r²SCAN gives the orthorhombic Sr2HfTe4 (010) surface (space group Pbam, orthorhombic) (film thickness 6.6 Å) an E_vac − E_VBM of 4.56 eV.
PET-OMat-S (machine-learned potential) gives monoclinic Pd3Ag2Sn (space group P2/m, monoclinic) (remark: without LO-TO splitting) a highest-frequency Γ mode without LO–TO splitting of 189 1/cm.